Simulation summary

At the HSE06 level, Al4GaLa3O12 (Cm) (remark: doubtful: the cell and its end members may not have kept one structure) shows a mixing energy relative to LaAlO3 and GaAlO3 in the P21/m structure of 41.84 meV/atom.